r2SCAN run on nickel pyrovanadate (C2/m) finished: average distance from Ni to its 6 nearest neighbors = 2.069 Å